Computed values

HSE06 gives Cu2BaO2 (I41/amd) an E_f of -1.42 eV per atom.
r2SCAN+rVV10 predicts that CsFrTe (P-62m) has an E_f of -1.22 eV per atom.
r2SCAN+U predicts that V8O9 (Cm) has an E_f of -2.21 eV per atom.
PBE predicts that YLaB8 (Cmmm) has an E_f of -0.58 eV per atom.